First-principles data

Calculations on an O–Ge defect pair (O_N–Ge_Si) in beta-Si3N4 (charge 0, spin 1/2, on the N site with 3 Si at a mean 1.73 Å, about Cs symmetry, nucleus: Ge with 3 N at 1.84 to 1.86 Å, part of the defect and with the most spin) with hybrid DFT (HSE06) (remark: this charge is never the stable one; the isotropic part lacks core polarization) yield an isotropic component of the germanium-73 hyperfine tensor of -512 MHz and a ⁷³Ge axial hyperfine parameter b (defined by A∥ = a + 2b) of -22.5 MHz.